Within DFT-LDA, a periodic (110) heterostructure of alternating B1-phase MgO and ZnO layers (alternating 2 and 1 cation planes, zero stress) (remark: not checked against measurements) is found to have a ΔE vs. 0.667 rocksalt MgO + 0.333 wurtzite ZnO of 58.1 meV per formula unit.